Simulation summary

r²SCAN+rVV10 run on clean c(4×4)α-reconstructed GaAs(001) surface, reaction H2S(g) → SH* + H* (dissociative adsorption; SH goes to the Ga atom and H to the As atom) at the two atoms of one dimer (bare Ga and bare As), middle dimer in its block, cell area 1.28 nm² finished: S-Ga bond length of the newly formed bond in the product = 2.22 Å, H-As bond length of the newly formed bond in the product = 1.51 Å